First-principles data

a free-standing (110) film of 4 cation layers cut from rutile (P42/mnm) GeO2, 2×1 cell, with 4 HF taken up on each face per 36 Å² cell by r2SCAN+rVV10 (remark: not checked against measurements) -> effective coordination number in cation layer 1 (counted from the surface, mean of both faces) 6.0, effective coordination number in cation layer 2 (counted from the surface, mean of both faces) 6.0
unsupported (112) nanosheet comprising 8 cationic layers of t-Hf0.5Zr0.5O2 (P42/nmc), indexed on a 3.6 × 3.6 × 5.2 Å cell, Hf and Zr in alternate planes, with 3 HCl taken up on each face per 37 Å² cell by r2SCAN+rVV10 (remark: not checked against measurements; it may have no barrier to the lower form; sensitive to the arrangement of H; only metastable) -> effective coordination number in cation layer 1 (counted from the face with the higher vacuum level) 7.1, effective coordination number in cation layer 2 (counted from the face with the higher vacuum level) 6.0, effective coordination number in cation layer 3 (counted from the face with the higher vacuum level) 7.5, effective coordination number in cation layer 4 (counted from the face with the higher vacuum level) 6.2, effective coordination number in cation layer 5 (counted from the face with the higher vacuum level) 6.9, effective coordination number in cation layer 6 (counted from the face with the higher vacuum level) 6.1